RhCl₃ + SiH₄ → RhH(SiH₃)Cl₃ (gas phase, oxidative addition) / CCSD(T)//ωB97X-D3(BJ) (remark: the same calculation in ωB97M-V missed its lab check on activation energies; a ground state's spin is unsure; its basis overbinds saddles with such heavy atoms, so the barrier is probably too low) / enthalpy of the singlet transition state for step 2 of 2 relative to the separated reactants at 298 K: -63.8 kJ mol⁻¹
alpha-alumina (R-3c, rhombohedral), Ru interstitial (Ru<sub>i</sub>), in the lowest form on its migration path / HSE06 hybrid DFT (remark: not checked against measurements) / V<sub>rel</sub> (q = +2, E<sub>F</sub> = VBM): 15.5 Å³ / relaxation volume ΔV<sub>rel</sub> of the +2 charge state, Fermi energy at the conduction band edge: 31.9 Å³
Sn-doped GaN (P63mc, 1.39% of Ga sites substituted, 6.1×10²⁰ cm⁻³), periodic array of neutral dopants, at the undoped r2SCAN lattice, no spin-orbit coupling / LAK on r²SCAN geometries (remark: not checked against measurements) / electron Fermi energy (E<sub>F</sub> − E<sub>c</sub>) from the unperturbed host band structure at the same carrier concentration: 0.929 eV / DOS at the Fermi level in the rigid-band approximation (undoped host, same electron density): 1.3e+21 per eV per cm³
2,3-dimethyl-1,3-butadiene adsorbed on α-cristobalite SiO2(101) with 4.9 single silanols per nm², coverage 0.61 per nm², intact / r²SCAN+rVV10 / total Bader charge summed over the adsorbate atoms, net of nuclear charge: 0.06 e / ΔE<sub>vac</sub> on adsorption: -0.17 eV
am-InGaZnO<sub>4</sub>, O atom (bonded to 1 In and 2 Ga; 3.21 Å from the defect) at interstitial H (charge -1; as H on metal; nearest metals Zn at 1.8 Å, In at 2.0 Å, Ga at 2.8 Å, Ga at 3.1 Å and In at 3.2 Å) / LAK on r²SCAN geometries (remark: such values missed their lab check; a learned potential made the glass; usually not the lowest form at this charge) / C_Q (e²qQ/h) of ¹⁷O: 5.07 MHz
wurtzite-structure BeO with 41.7% of its cation sites occupied by Zn, stress-free, one quasi-random Be28Zn20O48 cell / r²SCAN+rVV10 / ρ: 4.647 g/cm³ / effective polar phonon frequency perpendicular to the c axis: 516 cm^-1 / ω<sub>eff</sub>,∥ of the polar phonons (∥ c): 521 cm^-1
clean (-111) surface of monoclinic HfO<sub>2</sub>, ordered monolayer of the phosphonic acid C11H25O4P (R-PO(OH)2 → RPO3H* + H*, R = 11-hydroxyundecyl, H* on a surface anion), 2.29 molecules per nm², 1 per cell / optB88-vdW on rev-vdW-DF2 geometries (remark: this kind of calculation missed its lab check; such changes were mostly too negative; protons moved, so the layer isn't quite the equation's product) / ΔWF upon coating (vacuum-level offset, band bending not included): -1.34 eV
Ca-doped, O-deficient Pca2_1 Hf<sub>0.5</sub>Zr<sub>0.5</sub>O<sub>2</sub> with Ca on 3.12% of cation sites and O vacancies on 1.56% (charge-compensating) plus 1.56% (uncompensated) of the O sites, stress-free, one quasi-random Zr16Hf15CaO62 cell, uniform polarization reversal with the polar and spacer layers swapping roles / r2SCAN meta-GGA (remark: not checked against measurements) / energy barrier to polarisation reversal, ΔE<sub>b</sub>: 51.5 meV per formula unit / ΔE(reversed − initial), same dopant site occupancy: 21.3 meV per formula unit / half the switched polarization along c: 46.7 μC/cm²
single SnSe sheet adopting the SnS crystal structure, at +1% biaxial strain, relaxed from a polar start / HSE06 on r²SCAN+rVV10 geometries (remark: not checked against measurements) / calculated band gap: 1.74 eV
rutile SnO2 (P42/mnm), Bi on Sn's site, charge -1, atom: Bi with 6 O at 2.22 to 2.27 Å, part of the defect / r2SCAN meta-GGA / net Bader charge on Bi in the ground state: 2.08 e
inward migration of C at the PtSi(011) surface with Si termination, axes b < a < c, 1.3 C atoms/nm², from its most stable site on the surface to that up to 2.37 Å deep / BEEF-vdW + harmonic transition-state theory on rescaled rev-vdW-DF2 geometries and vibrations (remark: not checked against measurements; the saddle leads to a state with a displaced host atom) / log₁₀ k (T = 200 °C, k in s⁻¹): -1.1 / log₁₀ k (T = 300 °C, k in s⁻¹): 1.3 / log₁₀ k (T = 400 °C, k in s⁻¹): 3.0
clean (-111) surface of monoclinic ZrO<sub>2</sub>, ordered monolayer of the sulfonic acid C12H26O3S (R-SO3H → RSO3* + H*, R = dodecyl, H* on a surface anion) / optB88-vdW on rev-vdW-DF2 geometries (remark: not checked against measurements; a small difference, which magnifies errors) / ΔE<sub>rxn</sub> per additional molecule for a coverage change from 2.25 to 4.51 nm⁻² (exothermic if negative): -2.9 eV
gas-phase reaction GeH3(NiPr2) → GeH4 + iPrN=CMe2 / transition-state theory on r²SCAN-D4//PBE0-D3(BJ) (remark: not checked against measurements) / log10 k∞ (s⁻¹) at 200 °C: -18.1 / log10 k∞ (s⁻¹) at 300 °C: -12.6 / log10 k∞ (s⁻¹) at 400 °C: -8.7
dissociation of adsorbed OSiO into adsorbed SiO and O on Ru(10-15) / rev-vdW-DF2 / d<sub>TS</sub>(Si-O), breaking bond: 2.51 angstrom / absolute value of the transition-state imaginary frequency, frozen slab: 183 cm^-1 / q<sub>ads</sub>(TS), net Bader charge: -0.73 e / zero-point vibrational energy correction to the forward reaction barrier: -0.03 eV
CsCl-type NiAl(110) / one sheet of h-BN / CsCl-type NiAl(110) junction, listed from the bottom up, matched at 9:20:9 surface cells, strained by up to 1.6%, each crystal's close-packed rows turned from the last one's by 14° then 14°, taking the sheet's zigzag rows / r²SCAN+rVV10 (remark: an idealized interface; a lower structure may exist) / interlayer spacing (between the h-BN and the upper NiAl): 3.60 Å / shortest B-Al distance (between the h-BN and the upper NiAl): 3.56 Å / shortest B-Ni distance (between the h-BN and the upper NiAl): 3.69 Å / shortest N-Al distance (between the h-BN and the upper NiAl): 3.46 Å / shortest N-Ni distance (between the h-BN and the upper NiAl): 3.68 Å
Cl-terminated Si(100)-(2×1) (one Cl per dimer atom), etch step (*Si)2(*SiCl)Si• + ClF3(g) → (*Si)2(*SiCl)SiF + ClF2(g) (the dangling bond taking F from ClF3), 1.18 nm² cell / HSE06-D3(BJ)//r²SCAN+rVV10 with a ωB97M-V cluster correction (remark: r2SCAN+rVV10 missed its lab check on barriers; a structure isn't fully relaxed; no saddle was found; other bonds change too; semilocal DFT tends to lower or remove radicals' barriers) / largest forward energy span between any two states of the reaction profile, including desorption: 2.87 eV
single Cu adatom on 4H-SiC(0001), with one H on each top Si atom / transition-state theory on rev-vdW-DF2 with r²SCAN+rVV10's prefactor (remark: the same calculation in r2SCAN+rVV10 missed its lab check on barriers; only a scale, as the barrier is under 3 kT) / single-path hopping rate in the most favourable direction at 25 °C: 3.2e+11 s⁻¹ / single-path hopping rate in the most favourable direction at 100 °C: 4.3e+11 s⁻¹ / single-path hopping rate in the most favourable direction at 250 °C: 6e+11 s⁻¹ / single-path hopping rate in the most favourable direction at 400 °C: 7.2e+11 s⁻¹
gaseous Ge(O)H2, name: dihydridooxogermanium / ωB97M-V//ωB97X-D3(BJ) / contribution of germanium 4p atomic orbitals to the molecular orbital holding the excess electron in the relaxed anion: 45 % / contribution of oxygen 2p atomic orbitals to the molecular orbital holding the excess electron in the relaxed anion: 27 % / contribution of germanium 4s atomic orbitals to the molecular orbital holding the excess electron in the relaxed anion: 12 % / contribution of hydrogen 1s atomic orbitals to the molecular orbital holding the excess electron in the relaxed anion: 11 % / proportion of the additional electron's orbital in the relaxed negative ion not described by the free atoms' occupied shells: 5 % / root-mean-square radius of the excess electron's orbital at the optimized anion geometry: 1.9 angstrom
gas-phase reaction WO(NMe2)4 → W(O)H(NMe2)3 + MeN=CH2 / transition-state theory on r²SCAN-D4//PBE0-D3(BJ) (remark: not checked against measurements) / log10 k∞ (s⁻¹) at 200 °C: -5.7 / log10 k∞ (s⁻¹) at 300 °C: -2.5 / log10 k∞ (s⁻¹) at 400 °C: -0.3
Ge<sub>3</sub>Mo<sub>5</sub> (I4/mcm, tetragonal), r2SCAN structure / LAK / Fermi velocity averaged over the Fermi surface: 3.56 ×10⁵ m/s
Si<sub>36</sub>F<sub>8</sub>O<sub>68</sub> model of FSG (SiOF) containing 7 atom % F, one HF molecule, at one cell's bottleneck, in a ring of 13 Si and 13 O atoms, centred 2.34 Å from the nearest atom of the undisturbed glass, closest contact H to O 1.80 Å / rev-vdW-DF2 on r²SCAN+rVV10 geometries (remark: not checked against measurements; the glass is a bond-switching model) / activation energy of permeability (peak of the lowest-barrier path across the glass, gas-phase reference): -0.10 eV / diffusion barrier (highest point on the lowest-barrier path through the glass, relative to the lowest-energy site): 0.22 eV
gas-phase dissociative electron attachment e⁻ + InMe(OAc) → In(OAc) + CH3⁻ / B2GP-PLYP-D3(BJ)//ωB97X-D3(BJ) (remark: not checked against measurements) / thermochemical onset at 0 K: 0.67 eV
Ge in place of one Si atom in the top plane of the Si/Ti-terminated C54-TiSi2(131) surface, axes a < b < c / r²SCAN+rVV10 on rescaled rev-vdW-DF2 geometries (remark: the same calculation in rev-vdW-DF2 missed its lab check on pure metals) / energy to replace one silicon atom with germanium using the elemental solids as reservoirs: -0.16 eV / E<sub>segr</sub> from a like site at 4.6 Å depth to this site (negative if exothermic): -0.41 eV
a-InGaZnO (In:Ga:Zn = 3:1:2), Ga atom (bonded to 4 O; 3.50 Å from the defect) at an O vacancy holding one H (charge -1; as H on metal; the missing O was bonded to 4 In; nearest metals In at 1.9 Å, In at 2.0 Å, In at 2.3 Å, In at 2.3 Å and Ga at 3.5 Å) / r2SCAN meta-GGA (remark: such values missed their lab check; a learned potential made the glass; metals trap two of the electrons, and in HSE06 such forms are almost never as stable as charge +1) / ⁷¹Ga quadrupole coupling constant (C_Q): 11.8 MHz / EFG tensor asymmetry: 0.78